Simulation summary

PBEsol run on Al4Fe7Ga (P-3m1, #164) finished: a = 4.043 Å, unit cell dimension c = 10.09 Å